Calculated properties

Compound	Symmetry	System	Functional	Result
Ag2PdF4(301) surface	I4/mmm	top layer AgF2, then Pd	DFT (r2SCAN)	displacement of surface silver atoms away from the middle of the slab -0.17 Å; displacement of surface fluorine atoms away from the middle of the slab -0.49 Å
CsCN7(001) surface	P2_12_12_1	top layer N, then N	DFT (r2SCAN)	displacement of surface nitrogen atoms away from the middle of the slab -0.17 Å
Li2GeO3(110) surface	Cmc2_1	top layer LiO, then LiGeO	DFT (r2SCAN)	displacement of surface oxygen atoms away from the middle of the slab 0.06 Å; displacement of surface lithium atoms away from the middle of the slab 0.02 Å
Heusler Ru2MnSi(110) surface	Fm-3m	top layer Ru2MnSi, then Ru2MnSi	DFT (r2SCAN)	displacement of surface ruthenium atoms away from the middle of the slab -0.10 Å; displacement of surface manganese atoms away from the middle of the slab 0.15 Å; displacement of surface silicon atoms away from the middle of the slab -0.06 Å